DFT results

[r2SCAN+U] Bi6PuO12 [P-1]: average Bader volume of Bi = 19.5 Å3, average Bader volume of Pu = 14.1 Å3, average Bader volume of O = 14.7 Å3
[r²SCAN] PdPt6Zn2 [C2/m]: average Bader volume of Pd = 14.1 Å3, average Bader volume of Pt = 16.6 Å3, average Bader volume of Zn = 10.1 Å3
[r²SCAN] Ho2OsB6 [Pbam]: average Bader volume of Ho = 13.0 Å3, average Bader volume of Os = 15.9 Å3, average Bader volume of B = 8.8 Å3
[r2SCAN+rVV10] C2H5O5P [P212121]: average Bader volume of C = 7.8 Å3, average Bader volume of H = 2.9 Å3, average Bader volume of P = 3.4 Å3, average Bader volume of O = 16.1 Å3